Simulation summary

CH3C(C)C(CH3)CO* dissociation to CH2C(C)C(CH3)CO* + H* at the (10-15) surface of ruthenium
functional: harmonic transition-state theory on r²SCAN+rVV10//rev-vdW-DF2
remark: the same calculation in rev-vdW-DF2 missed its lab check on barriers
log10 of the forward rate constant in s⁻¹ at 200 °C: 12.8
log10 of the forward rate constant in s⁻¹ at 300 °C: 12.8
log10 of the forward rate constant in s⁻¹ at 400 °C: 12.7
log10 of the reverse rate constant in s⁻¹ at 300 °C, per site at unit coverages: 6.4